DFT results

La2Ni2Te5 (C2/m, #12) | r2SCAN+rVV10 | ρ_calc: 7.07 g/cc | ΔE vs. competing phases: 56 meV/atom | cohesive energy Ec: 4.51 eV per atom | Fermi-level density of states: 0.40 per eV per atom